Simulation summary

## amorphous In-Ga-O with In:Ga = 1:2, O atom (bonded to 2 In and 1 Ga; 2.34 Å from the defect) at an O vacancy (charge +2; the missing O was bonded to 2 In and 1 Ga; nearest metals In at 2.1 Å, Ga at 2.2 Å, In at 2.5 Å, In at 2.9 Å and In at 3.1 Å)
r²SCAN results
remark: such values missed their lab check; a learned potential made the glass; includes a lasting rearrangement of the glass
quadrupole coupling C_Q of ¹⁷O: 5.73 MHz
field-gradient asymmetry η: 0.31

## 2H-aluminium nitride, S dopant on a N site complexed with a S dopant on a N site (SN–SN), charge -1, spin 1/2, about Cs symmetry, nucleus: Al with 4 N at 1.86 to 1.89 Å, 4.96 Å from the atom with the most spin, mean of 2 alike
PBEsol on HSE06 geometries results
remark: the isotropic part lacks core polarization
isotropic ²⁷Al hyperfine coupling a: 37.9 MHz
axial ²⁷Al hyperfine coupling b (A∥ = a + 2b): 1.18 MHz

## gaseous Se(NH2)(NEt2)⁺, doublet, cation of: amido(diethylamido)selenium
ωB97X-D3(BJ) results
remark: the ion is at best metastable
zero-point energy: 4.542 eV

## FeCl2(10-14) facet, reaction Fe(CO)2* + 2 Cl* → Fe vacancy + FeCl2(CO)2(g) at a top Fe atom (originally bonded to 5 Cl), in-plane supercell area: 1.50 nm2
HSE06-D3(BJ)//r2SCAN+rVV10 results
remark: not checked against measurements; includes a rearrangement of the surface; the vacancy's form may be peculiar to r2SCAN+rVV10
desorption energy of the etch product: 1.69 eV

## fluorinated anatase TiO2(101) surface bearing 10.3 F per nm², reaction TiH* + F* + SiH4(g) → TiH2* + SiH3F(g) at a top Ti atom (originally bonded to 4 O and 2 F), in-plane supercell area: 1.16 nm2
RPBE//r2SCAN+rVV10 results
remark: not checked against measurements; a state may be metastable
reaction energy of the ligand's uptake: 0.54 eV

## the reaction SiFCH3* → SiCH3* + F* on Si-terminated HfSi(210) (axes b < c < a)
rev-vdW-DF2 results
remark: this method missed its lab check
activation barrier from the adsorbed reactant: 0.14 eV

## monoclinic HfO2(001) surface after amination, with 3.8 bridging NH2 per nm² and 3.8 bridging OH per nm², those unreacted N-H bonds that were held in place (2 per cell) around the step N-H* + HfCl4 → N-HfCl3* + HCl, slab model with a cell area of 1.1 nm²
finite-field PBEsol results
remark: not checked against measurements; the product may have lower forms; each bond is taken as a local mode
summed infrared intensity of their stretches (after the step, field normal to the surface): 5 km/mol

## amorphous In-Ga-Zn oxide (In:Ga:Zn = 3:1:1), In atom (bonded to 5 O; 3.56 Å from the defect) at interstitial H (charge -1; as H on metal; nearest metals In at 1.8 Å, In at 2.0 Å, Ga at 3.2 Å, Zn at 3.3 Å and Ga at 3.5 Å)
LAK on r2SCAN geometries results
remark: such values missed their lab check, which had only other elements; a learned potential made the glass; usually not the lowest form at this charge
quadrupole coupling C_Q of ¹¹⁵In: 230 MHz

## aqueous-phase oxidation of Si(GeH3)(OH)2-GeH3 (a model cluster for SiGe) with H2O2 at the Si-Ge bond, 2 extra explicit H2O, [etchant] = 1 M, multistep oxidation pathway
ωB97M-V/SMD//B3LYP-D4 results
remark: this method missed its lab check; a lower path may exist; ωB97M-V's barriers for Ge and SiGe are far above those from measured etch rates
gas-phase electronic part of the Gibbs energy barrier at 25 °C: 55.8 kJ/mol
continuum solvation part of the Gibbs energy barrier at 25 °C: -5.9 kJ/mol
zero-point part of the Gibbs energy barrier at 25 °C: -1.5 kJ/mol
thermal enthalpy part of the Gibbs energy barrier at 25 °C: -1.2 kJ/mol
entropic (-TΔS) part of the Gibbs energy barrier at 25 °C: 53.9 kJ/mol

## bare W(110) slab, F atom (bonded to W; F-W 1.87 Å) of intact adsorbed WF6, θ = 0.88 nm⁻²
r2SCAN ΔSCF on r2SCAN+rVV10 geometries results
remark: not checked against measurements; at best metastable, as a reacted form is lower; a charge-transfer final state, so the main line may lie higher
core-level F 1s binding-energy shift (relative to F bonded to W in gaseous WF6, after adding the adsorbate-free surface's work function): -4.67 eV
final-state (screening) part of the F 1s shift (relative to F bonded to W in gaseous WF6, after adding the adsorbate-free surface's work function): -2.60 eV

## gas-phase dissociation MoCl3(NMe2) → MoCl2(NMe2) + Cl
CCSD(T)//ωB97X-D3(BJ) results
remark: not checked against measurements
bond dissociation energy at 0 K: 3.39 eV

## near-surface F migration away from the bulk at stepped Ir(211), 5.5 F/nm² adlayer (4 per cell), initial state: weakest-bound atom at its most stable site up to 2.15 Å deep, final state: at its most stable surface site, others adsorbed throughout
rev-vdW-DF2 results
remark: not checked against measurements; a host atom moved far off its site; metastable, as a structure with a displaced host atom lies lower; the saddle leads to a state with a displaced host atom
overall barrier (without zero-point energy): 0.10 eV
zero-point correction to the barrier: -0.01 eV
rate prefactor (300 °C): 5.1e+12 s⁻¹

## Si(100)-(2×1) slab with one OH at the same end of every dimer in a row and one H at the opposite end, O atom (in a molecule with no bond to the surface; bonded to H and C; donating an H bond to O) of intact adsorbed CF3COOH, θ = 0.85 nm⁻²
r2SCAN+rVV10 results
remark: the surface is metastable, as it has a lower form; at best metastable, as a reacted form is lower
bond length O-H: 1.02 Å
bond length O-C: 1.30 Å
hydrogen-bond length from H to its acceptor (donated to O): 1.56 Å
height above the adsorbate-free surface's top heavy atom: 1.6 Å

## vitreous Al3O3N, reaction Al-O + NH3 → Al-NH2 + H-O of one molecule with one Al-O bond, cleavage of one typical 1.86 Å bond between the attacked Al (bonded to 5 O, 1 N) and O (bonded to 3 Al, at 129° and 140° to the cleaved bond)
PBE0-D3(BJ) on r2SCAN+rVV10 geometries results
remark: barely checked against measurements; a learned potential made the glass; other bonds change too; probably about 0.2 eV too low, to judge by coupled cluster on molecules; the search is unsure in glasses with a metal; includes a lasting rearrangement of the glass
transition-state energy (relative to the free gas and the empty glass): 3.18 eV

## OH-bearing amorphous InGaZnO4, rearranged, recoil ejection of Ga(OH) from the surface, Ga(OH) launched outward along the surface normal with 16.61 eV, all its atoms at one velocity, 3 Ga-O surface bonds, Ga 2.48 Å below the highest atom, 1.16 nm² cell at 0 K, single run, the outgoing fragment being the kicked atoms with any ligands still hanging on, minus any that broke away
r2SCAN molecular dynamics results
remark: may be off, as the trajectory didn't conserve energy well; a learned potential made the glass
kinetic energy of the departing fragment along the normal (at 8.73 fs): 15.32 eV
kinetic energy of the departing fragment along the normal (at 17.73 fs): 12.93 eV
kinetic energy of the departing fragment along the normal (at 28.23 fs): 10.15 eV
kinetic energy of the departing fragment along the normal (at 38.73 fs): 7.84 eV
kinetic energy of the departing fragment along the normal (at 52.23 fs): 5.76 eV
kinetic energy of the departing fragment along the normal (at 65.73 fs): 4.95 eV

## ruthenium monosilicide (RuSi) (Pm-3m, No. 221), Al dopant on a Ru site (AlRu)
PBEsol on r2SCAN geometries results
remark: not checked against measurements; may not be converged with the cell's size
solution energy (against bulk Al and bulk Ru): 2.96 eV

## rearranged bare (0001)-oriented beta-Si3N4 surface that has adsorbed 6.0 × 10¹⁴ HF molecules/cm², in-plane supercell area: 1.50 nm2
r2SCAN+rVV10 results
remark: a rebuilt layer, which a real surface needn't reach
highest occupied level of the slab's upper half (relative to vacuum): -6.25 eV
lowest unoccupied level of the slab's upper half (relative to vacuum): -0.93 eV

## surface reaction Ru(acac)3(ads) → Ru(acac)2(ads) + acac(ads) on Ru(0001) at an initial Zn coverage of 15.7 nm⁻², 1.59 nm² cell, acac: acetylacetonate
RPBE//rev-vdW-DF2 results
remark: DFT didn't follow the whole path
energy of the transition state relative to the gas-phase reactant: 2.90 eV

## gaseous Ge(NMe2)3, name: tris(dimethylamido)germanium
binary-encounter-Bethe (BEB) theory on Hartree-Fock orbitals with an ωB97M-V threshold results
remark: this method missed its lab check
peak total electron-impact ionization cross section: 26.5 Å²

## intermediate complex in the ligand exchange Co(CH2CHCH2)(CO)3 + AlI3 → CoI(CO)3 + Al(CH2CHCH2)I2 in the gas phase, singlet state, old and new bonds both present
ωB97M-V//ωB97X-D3(BJ) (ωB97X-V for some structures) results
remark: not checked against measurements
enthalpy at 298 K relative to the separated reactants: -54.4 kJ/mol

## protolysis reaction PtF6(g) + (CH3)3CNH2(g) → Pt((CH3)3CNH)F5(g) + HF(g)
ωB97X-D3(BJ) results
remark: a species has a lower, rearranged form; a species is a high-lying triplet, not what would really form
Pt-N distance (new bond in the first product): 1.99 Å
Pt-N Mayer bond order (new bond in the first product): 0.73
Hirshfeld charge on the Pt in the first product: 0.89 e

## In_1 on bare monoclinic ZrO2(-111)
transition-state theory on rev-vdW-DF2 with r2SCAN+rVV10's prefactor results
remark: the same calculation in r2SCAN+rVV10 missed its lab check on barriers
rate per path of hopping in the easiest direction (25 °C): 1.1e+07 s⁻¹
rate per path of hopping in the easiest direction (100 °C): 1.3e+08 s⁻¹
rate per path of hopping in the easiest direction (250 °C): 2.1e+09 s⁻¹
rate per path of hopping in the easiest direction (400 °C): 1e+10 s⁻¹

## zinc-blende InP (F-43m), In on P's site, net spin 2 μB at charge 0 and 1 μB at charge -1
HISS + one-dimensional multiphonon theory with HSE06 coupling results
remark: from an extrapolated curve; other routes probably dominate; such values missed their lab check badly, and real capture can be far faster
direct multiphonon capture cross-section at 300 K (electron capture at charge 0): 7.1e-20 cm²
direct multiphonon capture cross-section at 300 K (hole capture at charge -1): 3.2e-24 cm²

## surface reaction cyclo[C(CH3)(SiCl3)CHCHCHCH]* → (MeCp)* + SiCl3* on the Sc/Si-terminated ScSi(010) slab, axes labelled so that c < a < b
harmonic transition-state theory on optB88-vdW//rev-vdW-DF2 results
remark: the same calculation in rev-vdW-DF2 missed its lab check on barriers; the path may rise further; the barrier may be far too high, as the path may not begin at the reactant's lowest pose; only an estimate, as no saddle converged
log10 of the forward rate constant in s⁻¹ (200 °C): 10.4
log10 of the forward rate constant in s⁻¹ (300 °C): 10.9
log10 of the forward rate constant in s⁻¹ (400 °C): 11.2
log10 of the backward rate constant in s⁻¹ (300 °C, per site at unit coverages): -16.7
log10 of the reaction probability per collision from the gas (300 °C): 0.0